Computed values

Within MACE-MPA-0 (machine-learned potential), Sr2TiSnO6 [P4/mmm] is found to have a volume of 13 Å³ per atom.
Co3NiSiPb [P3m1] (-1% uniaxial strain along [0001]) was studied in PBEsol, where its volume equals 13 Å³ per atom.